Simulation summary

MACE-MPA-0 (machine-learned potential) predicts that BaCu2SnGe [I4mm] ((001) in-plane biaxial strain of +1.2%) has a total energy per atom referenced to zero strain of 1.562 meV atom⁻¹ and a direction-averaged in-plane stress σip (positive for tension) of 0.931 GPa. r2SCAN+D4 predicts that C14N2H6SeO [P1] (remark: doubtful) has a hole effective mass mh* harmonically averaged over directions of 0.498 m₀. r2SCAN meta-GGA predicts that Lu2Co3NiSi4 [Ibam] (Ibam chemical order, 50% hetero-pairs) has a computed band gap of 0.00 eV. DFT (PBEsol) predicts that Na2Zn2AsP [P-4m2] has an a-axis lattice constant of 4.344 Å, a length of lattice vector c of 6.145 Å, a ρ_calc of 4.047 g/cm3 and a nearest-neighbor distance averaged over all atoms of 2.649 Å. HSE06 hybrid DFT predicts that LaInS2 [R-3m] ((0001) in-plane biaxial strain of -3%) has a computed band gap of 2.08 eV. DFT (PBEsol) predicts that kotulskite (PdTe) [P63/mmc] (under +2.25% shear between [1-100] and [0001]) (remark: without LO-TO splitting) has an ω_max(Γ) of 185 cm^-1. SevenNet-l3i5 (machine-learned potential) predicts that Ta6MoW4Rh [Imm2] has a bulk modulus B0 of 242 GPa. rev-vdW-DF2 predicts that Mo2TiPtSe8 [P2/m] (external pressure of 2 GPa) has a volume of 20.2 Å³ per atom. HSE06+D3 predicts that LaClAt2 [R3m] (under biaxial strain of +3% in the (0001) plane, other dimensions fixed) has an effective mass of electrons of 0.83 m₀. r2SCAN meta-GGA predicts that Yb2H3Br [P-3m1] has an effective mass of electrons of 0.42 m₀. HLE16 gives Ba3Sc4O9 [R3] (in the Sr3Sc4O9 lattice) an effective mass of electrons of 0.99 m₀. MS0 gives CrGa [Pm-3m] (-1.6% [111] uniaxial strain) a density of states N(E) averaged over approximately EF ± 0.4 eV of 0.446 states/eV per atom and a maximum spin magnetic moment on a single atom of 3.419 μ_B. HSE06 hybrid DFT gives HfSnSi2O8 [I-4m2] a computed band gap of 4.65 eV. DFT (PBEsol) gives anatase TiO2 [I41/amd] ((001) in-plane biaxial strain of -2%) a total energy per atom referenced to zero strain of 7.882 meV atom⁻¹ and a direction-averaged in-plane stress σip (positive for tension) of -5.378 GPa. BLYP gives YLuSi2O7 [C2] (in the YLuGe2O7 lattice) a computed band gap of 4.68 eV. MACE-MPA-0 (machine-learned potential) gives RuNiAl2 [P4/mmm] a G_VRH of 102.1 GPa, a polycrystalline Young's modulus (Hill) of 256.7 GPa, a stiffness matrix element C11 of 311.9 GPa, a stiffness matrix element C12 of 128.5 GPa, a stiffness matrix element C13 of 101.2 GPa and a stiffness matrix element C33 of 299.1 GPa.